Crystal, Space group, Case, Theory, Remark, Result
bare AlN(10-10), -, "band of the symmetric C-H stretch of CH3 bonded to Al and Si (one mode per cell) at the reacting site after the step SiMe3(NMe2) → SiMe3* + NMe2*, lateral cell size 0.9 nm²", PBEsol, "not checked against measurements; the product may have lower forms; rough, from few k-points", IR intensity per cell summed over both in-plane directions 8.7 km/mol
amorphous oxide with a metal composition of In:Ga:Zn = 3:1:2, -, "O vacancy (charge +1; the missing O was bonded to 1 In, 1 Ga and 2 Zn; nearest metals Zn at 2.1 Å, Zn at 2.1 Å, In at 2.5 Å, Ga at 2.9 Å and Ga at 3.2 Å)", LAK on r2SCAN geometries, not checked against measurements; a learned potential made the glass; it may ionize in a larger cell; this form is never the stable one in HSE06, "square root of the second central moment of the full EPR spectrum due to In, Ga and H hyperfine interactions 34.1 mT; rms width of the whole ESR spectrum from In, Ga and H hyperfine coupling with the dominant nucleus omitted 29.1 mT; spin participation ratio (as a fraction of a cell of about 170 atoms) 0.080"
interstitial C at the asymmetric 33.6° grain boundary (-2 -13 5)/(-3 -3 2) (Σ33) in bcc Mo, -, "site ranked 48 of 76 from the most stable by a learned potential, 0.72 solute atoms per nm²", PBEsol + Landauer transport, the same calculation in r2SCAN missed its lab check on pure metals' clean boundaries, "change in specific resistance relative to the clean grain boundary 0.071 fΩ m²; area-normalized resistance 0.884 fΩ m²; average electron reflection coefficient, incident from the (2̄ 1̄3 5) grain 53.0 %; average electron reflection coefficient, incident from the (3̄ 3̄ 2) grain 52.2 %; G/A (Landauer) 0.5950 ×10¹⁵ S/m²"
gaseous CClBr, -, name: bromochloromethylene, binary-encounter-Bethe (BEB) theory on Hartree-Fock orbitals with an ωB97M-V threshold, not checked against measurements, electron-impact TICS at 10 eV 0.0311 Å²; electron-impact TICS at 12 eV 0.336 Å²; electron-impact TICS at 15 eV 1.36 Å²; electron-impact TICS at 20 eV 3.45 Å²; electron-impact TICS at 30 eV 6.20 Å²; electron-impact TICS at 50 eV 8.33 Å²
CH₃CH(CH₃)CH₃ on Al/Sc-terminated Al₃Sc(111), -, -, detailed balance with unit sticking on r2SCAN+rVV10//rev-vdW-DF2, the same calculation in rev-vdW-DF2 missed its lab check on binding energies, log10 k_des (s⁻¹) at 200 °C 11.1; log10 k_des (s⁻¹) at 300 °C 11.7; log10 k_des (s⁻¹) at 400 °C 12.1
polar orthorhombic (Pca21) Hf0.25Zr0.75O2 with Ce on 3.12% of the cation sites, -, "stress-free, one quasi-random Zr24Hf7CeO64 cell, uniform polarization reversal with oxygen crossing the cation planes, through Pbcm", r2SCAN+rVV10, not checked against measurements, switching barrier E_b 136.1 meV per formula unit; end-point energy difference of the switching path (final minus initial) at fixed dopant arrangement -0.2 meV per formula unit; P_s along c (ΔP/2) 67.3 μC cm⁻²
gaseous SiHBr3⁺, -, "doublet, cation of: tribromosilane", ωB97X-D3(BJ), -, Hirshfeld charge on Si 0.39 e; Hirshfeld charge on H 0.00 e; minimum Hirshfeld charge on a single Br atom 0.10 e; most positive Hirshfeld charge on a single Br atom 0.25 e; integrated spin density on the Si atom (Hirshfeld partitioning) 0.01; integrated spin density on the H atom (Hirshfeld partitioning) 0.00
gas-phase dissociative ionization e⁻ + IrCp(CO)(NMe3) → IrCp(NMe3) + CO⁺ + 2 e⁻, -, -, B2GP-PLYP-D3(BJ)//ωB97X-D3(BJ), not checked against measurements, 0 K thermochemical threshold energy 17.21 eV
N_O defect in a-In-Ga-O (In/Ga = 1/1), -, "original O-site coordination: 1 Ga + 2 In at 1.83, 2.11 and 2.16 Å, respectively", HISS, "a learned potential made the glass; not checked against measurements, and a related check on crystals missed; a single hole may be bound too weakly; one site in one model", (+/0) thermodynamic transition level below the conduction band edge 1.31 eV; (0/-) thermodynamic transition level below the conduction band edge 0.99 eV; (+/0) thermodynamic transition level above the valence band edge 2.25 eV; (0/-) thermodynamic transition level above the valence band edge 2.58 eV
4H-carborundum, -, "Sr_Si defect, 4H phase, silicon k position, q = -2, 1×10²⁶ defects/m³, orientation-averaged, no scattering by free electrons or holes", r2SCAN + T-matrix and Boltzmann transport, this method missed its lab check on dopants that give free carriers; the defect's scattering is probably a little low; may not be converged in the phonon mesh, lattice thermal conductivity at 300 K with defect scattering from force-constant changes only 172 W m-1 K-1
"indium gallium oxide (amorphous, 3 In per 1 Ga)", -, "O atom (neighbours Ga at 1.81 Å (which has 4 O), In at 2.04 Å (5 O), In at 2.22 Å (6 O); 2.91 Å from the defect) at an O vacancy holding one H (charge -1; as H on metal; the missing O was bonded to 1 In and 2 Ga; nearest metals Ga at 1.8 Å, In at 2.0 Å, Ga at 2.7 Å, Ga at 3.0 Å and Ga at 3.5 Å)", HSE06 ΔSCF on r2SCAN geometries, "not checked against measurements; a learned potential made the glass; it may ionize in a larger cell; metals trap two of the electrons, and in HSE06 such forms are almost never as stable as charge +1; without the cell's charged background, about 0.2 eV higher per unit of positive charge", O 1s core-level binding energy shift relative to the O average in the defect-free film -0.32 eV
polar orthorhombic (space group No. 29) ZrO₂ with Sn on 6.25% of cation sites and uncompensated V_O on 3.12% of the O sublattice, -, "relaxed lattice parameters and positions (zero stress), one Zr₃₀Sn₂O₆₂ SQS, no configurational averaging", r2SCAN+rVV10, -, cell volume normalized per cation site 34.04 Å^3; average polar anion displacement relative to the fluorite structure 0.275 angstrom
hydroxylated monoclinic ZrO₂(1̄11) with 4.5 bridging OH nm⁻², -, "reaction O-H* + Hf(NMe2)4 → O-Hf(NMe2)3* + HNMe2 (Hf(NMe2)4 = tetrakis(dimethylamido)hafnium), lateral cell area: 1.33 nm²", ωB97M-V//r2SCAN+rVV10, not checked against measurements, "ΔE, separated reactants → separated products -3.40 eV"
HfO₂ (Pca2₁) doped with Ce at 6.25% of the cation sublattice, -, "(001) epitaxial film, +3% biaxial strain, alloy modeled by one Hf₃₀Ce₂O₆₄ SQS", r2SCAN+rVV10, -, effective CN of Ce 6.6; mean bond length of cerium atoms 2.286 angstrom; effective CN of Hf 6.5; mean bond length of hafnium atoms 2.145 angstrom; effective CN of O 3.3; mean bond length of oxygen atoms 2.152 angstrom
clean (110) facet of W, -, "reaction [C2H3O2]* + Mo(PhEt)2 → [C2H3O2]Mo(PhEt)* + PhEt (Mo(PhEt)2 = bis(ethylbenzene)molybdenum) at a full inhibitor layer of acetic acid (bound by AcOH → C2H3O2* + ½ H2; 7.4 per nm²), lateral cell area: 1.48 nm²", rev-vdW-DF2//r2SCAN+rVV10, "not checked against measurements; from a constrained structure, not a true saddle", ΔE‡ relative to the separated reactants 1.43 eV; energy barrier with respect to the adsorbed state 2.06 eV
Ni(acac)2 adsorbed on Al/Ni-terminated NiAl(110) precovered with 21.9 Ni per nm², -, "1.64 nm² cell, acac: acetylacetonate", optB88-vdW//rev-vdW-DF2, the same calculation in rev-vdW-DF2 missed its lab check on clean surfaces; the program warned about an electronic state; it binds differently on the clean surface, shift in adsorption energy vs. the clean surface (positive if weaker) -1.25 eV
"indium zinc oxide (amorphous, 1 In per 3 Zn)", -, "In atom (bonded to 6 O; 2.30 Å from the defect) at interstitial H (charge -1; as a hydroxyl; nearest metals In at 2.3 Å, Zn at 2.4 Å, Zn at 2.6 Å, In at 2.7 Å and Zn at 2.7 Å)", r2SCAN, "such values missed their lab check, which had only other elements; a learned potential made the glass; it may ionize in a larger cell; metals trap two of the electrons, and in HSE06 such forms are almost never as stable as charge +1", ¹¹⁵In quadrupole coupling C_Q (eQV_zz/h) -84 MHz; η_Q 0.45
asymmetric 33.6° grain boundary (-2 -13 5)/(-3 -3 2) (Σ33) in fcc Rh, -, -, LAK + Landauer transport, the same calculation in r2SCAN missed its lab check, "area-normalized resistance 0.465 fΩ m²; average electron reflection coefficient, incident from the (2̄ 1̄3 5) grain 53.1 %; average electron reflection coefficient, incident from the (3̄ 3̄ 2) grain 50.5 %; G/A (Landauer) 1.115 ×10¹⁵ S/m²"
amorphous Si4O5N2, -, "one CO molecule, at one cell's bottleneck, in a ring of 7 Si, 1 N and 6 O atoms, centred 2 Å from the nearest atom of the undisturbed glass, closest contact C to N 2.20 Å", r2SCAN+rVV10, "not checked against measurements; a learned potential made the glass; for the intact gas, which may also react with the glass", "permeation activation energy E_P (maximum along the most favorable pathway through the glass, measured from the free gas) 2.41 eV; E_a for diffusion (highest transition state on the easiest route through the glass vs. the most stable site) 2.60 eV; ZPE correction to the permeation barrier 0.07 eV"
monoclinic HfO₂(1̄11) fluorinated to 18.3 F atoms/nm², -, "surface O atom (bonded to 3 Hf; 3.2 Å below the adsorbate-free surface's top heavy atom) beside reacted InMe3 (split into C2H6In (on F) and CH3 (on Hf)), adsorbed at an areal density of 0.76/nm²", PBEsol ΔSCF on r2SCAN+rVV10 geometries, "its lab check passed, but had no case like this; the surface is metastable, as it has a lower form; other products may be lower", "O 1s core ionization energy (relative to the vacuum level of the surface with no adsorbate, calibrated using one experimental peak) 537.52 eV; O 1s binding energy shift relative to the substrate peak -0.31 eV"
orthorhombic CaPtGe, "Pnma, #62", "r²SCAN meta-GGA geometry, axes labelled c, a, b from longest to shortest", HSE06, -, Sharvin conductance per unit area through the (001) plane 0.398 ×10¹⁵ S/m²; Sharvin conductance per unit area through the (100) plane 0.316 ×10¹⁵ S/m²; Sharvin conductance per unit area through the (010) plane 0.486 ×10¹⁵ S/m²; Sharvin conductance per unit area through the (110) plane 0.450 ×10¹⁵ S/m²; Sharvin conductance per unit area through the (101) plane 0.398 ×10¹⁵ S/m²; Sharvin conductance per unit area through the (011) plane 0.482 ×10¹⁵ S/m²
gas-phase silylation Cu(P(CH3)3)Cp + SiH4 → Cu(P(CH3)3)(SiH3) + CpH, -, -, PBE0-D3(BJ)//ωB97X-D3(BJ), not checked against measurements, "ΔH‡ (298 K, singlet path, vs. separated reactants) 92.3 kJ mol⁻¹"
Ta(NH)F₂ adsorbed on the N-terminated (101̄1) surface of ε-TaN, -, -, r2SCAN+rVV10//rev-vdW-DF2, the same calculation in rev-vdW-DF2 missed its lab check, formation energy w.r.t. Ta(s) + HF(g) + NH₃(g) + H₂(g) -5.85 eV
"O₂_ads → 2 O_ads on MoSi₂(112) (tetragonal, Si-terminated, O precoverage 7.3 nm⁻²)", -, simulation cell of 1.24 nm² in the surface plane, optB88-vdW//rev-vdW-DF2, "the same calculation in rev-vdW-DF2 missed its lab check on clean surfaces' barriers; the surface itself rearranges; the layer rearranges into a lower form than its reference; an adsorbed state may be short-lived; it may split as it lands; the layer has a lower arrangement that the search missed; counts from the reactant's rearranged layer; the top may be too high, as its layer is in a higher form than the reactant's; may include a further rebuilding of the surface", activation energy from the adsorbed reactant 0.50 eV
the reaction RuO(OH)* → RuO* + OH* on Ru(0001), -, -, harmonic transition-state theory on optB88-vdW//rev-vdW-DF2, the same calculation in rev-vdW-DF2 missed its lab check on barriers, base-10 logarithm of the forward reaction rate constant in s⁻¹ at 200 °C 5.3; base-10 logarithm of the forward reaction rate constant in s⁻¹ at 300 °C 6.7; base-10 logarithm of the forward reaction rate constant in s⁻¹ at 400 °C 7.6; log10 of the backward rate constant in site⁻¹ s⁻¹ at 300 °C and unit coverages 8.4
gaseous TaCl4(NEt2), -, name: tetrachloro(diethylamido)tantalum, ωB97M-V//ωB97X-D3(BJ), not checked against measurements; the ion is at best metastable, AIE 8.37 eV
cubic CoSi₂ (cobalt disilicide), "Fm3̄m, #225", Co–vacancy pair on the Si sublattice, RPBE + transition-state theory with r2SCAN vibrations, the same calculation in r2SCAN missed its lab check on diffusion in compounds; its lowest form is 2 × Si vacancy plus Co interstitial; the vibrations may not be converged with the k-points; a lower path may exist, log10 of the defect diffusion coefficient in cm²/s at 300 °C -17.2
"gallium zinc oxide (amorphous, 2 Ga per 1 Zn)", -, "O atom (bonded to 2 Ga and 1 Zn at 1.85 to 2.05 Å), defect-free quenched configuration #2", HSE06 on r2SCAN geometries, such values missed their lab check; a learned potential made the glass, NQCC C_Q for ¹⁷O 5.16 MHz
amorphous oxide with a metal composition of In:Ga:Zn = 1:1:2, -, "O atom (bonded to 1 In and 3 Zn at 1.94 to 2.21 Å), defect-free quenched configuration #4", LAK on r2SCAN geometries, such values missed their lab check; a learned potential made the glass, NQCC C_Q for ¹⁷O 1.57 MHz
amorphous Al2O3 with 7.2 F per nm², -, "F atom (bonded to Mo, and to Al of the surface) of intact adsorbed MoF6, coverage 0.90 per nm²", r2SCAN ΔSCF on r2SCAN+rVV10 geometries, "not checked against measurements; one small patch, and a learned potential made the glass; the surface is metastable, as it has a lower form; at best metastable, as a reacted form is lower; less sure, as electrons probably drifted into a level that the hole pulls down", "F 1s core-level shift with respect to Mo-bound F in gaseous MoF₆ 0.69 eV; electronic relaxation part of the fluorine 1s XPS shift, referenced to F attached to Mo in MoF₆ vapour -0.56 eV"
SiO₂/Si(111) (model 2), -, O atom (bonded to 2 Si at 1.61 to 1.62 Å with an angle of 130°; 4.9 Å into the amorphous SiO2 from the interface) in a stack, HSE06 ΔSCF, atoms' shifts narrowly missed their lab check; one small model of the interface, ΔE_B(O 1s) referenced to the average line position inside the a-SiO₂ layer -0.17 eV
gas-phase dissociative electron attachment e⁻ + ZrMeCl2 → ZrCl2 + CH3⁻, -, -, B2GP-PLYP-D3(BJ)//ωB97X-D3(BJ), not checked against measurements, 0 K thermochemical threshold energy 3.17 eV